We ran DFT-PBEsol on HfTaNbRu3 [P4mm] and found that its bulk modulus is 241 GPa.
We ran PET-MAD-S 1.6 (machine-learned potential) on Hf5Mo [Cmmm] and found that its bulk modulus is 102 GPa.
We ran DFT (LDA) on Zr2CN4 [P-3m1] and found that its bulk modulus is 182 GPa.
When CsRbLi2Te2 [P4mm] is calculated with DFT-PBEsol, the bulk modulus is 18 GPa.
We ran DFT-PBEsol on Li4Ba3SrP4 [C2/m] and found that its bulk modulus is 44 GPa.
We ran DFT-PBEsol on Al2SSe2 [I41md] and found that its bulk modulus is 28 GPa.
We ran hybrid DFT (HSE06) on CaTiPt2Ga [I-4m2] and found that its bulk modulus is 117 GPa.
We ran DFT-PBEsol on TaNi [P21/m] and found that its bulk modulus is 227 GPa.
When InGa3AlN5 [R3m] is calculated with DFT-PBEsol, the bulk modulus is 175 GPa.
When Pd3MgO6 [Cmmm] is calculated with DFT-PBEsol, the bulk modulus is 192 GPa.
We ran DFT-PBEsol on Mg4Cd2Te3S3 [P1] and found that its bulk modulus is 46 GPa.
We ran DFT (r2SCAN) on CdAl2SeTe3 [P1] and found that its bulk modulus is 32 GPa.
When NbVB4 [Pmmm] (1 + 1 superlattice) is calculated with DFT-PBEsol, the bulk modulus is 298 GPa.
We ran SevenNet-l3i5 (machine-learned potential) on CuPdSn8 [C222] and found that its bulk modulus is 50 GPa.
We ran CHGNet 0.3.0 (machine-learned potential) on BaCoCu2O4 [P4/mmm] and found that its bulk modulus is 63 GPa.
When Sb2S2Se [R-3m] is calculated with PET-MAD-S 1.6+D3(BJ) (machine-learned potential), the bulk modulus is 36 GPa.
We ran DFT-PBEsol on Ti3VC2As2 [P3m1] and found that its bulk modulus is 190 GPa.
When LuTlSe2 [R-3m] is calculated with DFT-PBEsol, the bulk modulus is 47 GPa.
When AsSAt [P21/m] is calculated with DFT-PBEsol, the bulk modulus is 16 GPa.
When Ag2PbCl4 [C2/m] is calculated with WC, the bulk modulus is 28 GPa.